First-principles data

crystal, case, functional, remark, absolute IR intensity A per cell (E-field perpendicular to the surface) [km/mol]
hydroxylated (101) face of α-cristobalite SiO₂ with 4.9 OH nm⁻² present as single silanols, "band of the O-C stretch of CH3 bonded to O (mixed with the skeletal bend at Hf bonded to five O; the 3rd highest in wavenumber of 3 such; one mode per cell) at the reacting site after the step O-H* + Hf(OMe)4 → O-Hf(OMe)3* + MeOH, cell area 1.6 nm²", r²SCAN+rVV10, not checked against measurements; the product may have lower forms, 9.5